Calculated properties

HSE06 hybrid DFT gives ThCuAgTe3 in Cmcm, No. 63 a computed minimum direct band gap of 0.94 eV.
PET-OMAD, quasi-harmonic to first order, on a structure that the potential relaxed and DFT didn't gives Ru2CaP2 in I4/mmm, No. 139 an α_L (directional avg., 300 K, ML potential) of 14.3 ppm/K, an average Grüneisen parameter at 300 K from a machine-learning potential of 1.75, an α_V K_T (300 K, ML potential) of 4.07 MPa/K, a lattice thermal expansion coefficient (1/a)(da/dT) at 300 K with an ML potential of 3.3 ppm/K, a b-axis CTE at 300 K (ML potential) of 3.3 ppm/K and a thermal expansion coefficient along the c axis at 300 K from a machine-learned potential of 36.1 ppm/K.
DFT (PBEsol) gives NaWO3 in Pm-3m a density of 7.27 g/cm³ and a D(E_F) of 0.19 per eV per atom.
r2SCAN meta-GGA predicts that Sr5Hg7Ti12O36 in Immm has a volume of 11.6 Å3/atom.